Computed values

Sc-N bond breaking by HF₂⁻(aq) in ScN modeled as a ScCl₂(H₂O)-NHSc(OH)₂(H₂O) cluster (3 further explicit waters, etchant at 1 mol/L, a path on which the metal first binds the new group) was studied in r²SCAN-D4/SMD//B3LYP-D4 (remark: this method missed its lab check; no saddle was found, so a constrained structure stands in for it; includes the metal's uptake of water; the metal may hold too few waters; forms with a further bridge, which can be much lower, were left out), where its Gibbs energy of the third transition state relative to the separated reactants (Sc-N breaks and H transfer, 25 °C) equals -108.5 kJ/mol.
Within PBE0-D3(BJ)/SMD//B3LYP-D4, the aqueous cleavage of the Ge-O bond of Ge(OH)F2-OSiH3 (a cluster model of SiGe's oxide) by water (3 further explicit waters, in pure water, associative path) (remark: this method missed its lab check; in ωB97M-V/SMD it lies below a neighboring minimum, so is no barrier from that side) is found to have a Gibbs energy of the third transition state relative to the separated reactants (2 H transfers, 25 °C) of 15.3 kJ/mol and a Gibbs energy of the fourth transition state relative to the separated reactants (H transfer, 25 °C) of 16.7 kJ/mol.
the rupture of the Si–N bond of Si(NHSiH₃)(OH)₂-NHSiH₃ (a molecular model of silicon nitride) by the OH⁻ anion together with the N(CH₃)₄⁺ cation in water (3 further explicit waters, etchant at 1 mol/L, its parts already together, associative path) was studied in ωB97M-V/C-PCM//B3LYP-D4 (remark: this method missed its lab check; in ωB97M-V/SMD it lies below a neighboring minimum, so is no barrier from that side), where its Gibbs energy of the third transition state relative to the separated reactants (Si-N breaks and H transfer, 25 °C) equals 35.9 kJ/mol.
the aqueous cleavage of the B-O bond of B(OH)2-OSi(OH)3 (a cluster model of borosilicate glass) by water (2 further explicit waters, in pure water, associative path) was studied in LC-ωPBE-D3(BJ)/SMD//B3LYP-D4 (remark: this method missed its lab check; in ωB97M-V/SMD it lies below a neighboring minimum, so is no barrier from that side), where its Gibbs energy of the third transition state relative to the separated reactants (H transfer, 25 °C) equals 59.7 kJ/mol and its Gibbs energy of the fourth transition state relative to the separated reactants (B-O breaks and H transfer, 25 °C) equals 60.6 kJ/mol.